First-principles data

crystal & case & functional & remark & shortest N–Ta bond [Å] & longest N–Ta bond length [Å] \\
\hline
θ-TaN(0001), with a full layer of NH in the places of the next N & surface N atom (bonded to 6 Ta; 2.7 Å below the surface's top heavy atom; one of 12 alike) & r2SCAN+rVV10 & an idealized termination & 2.20 & 2.24 \\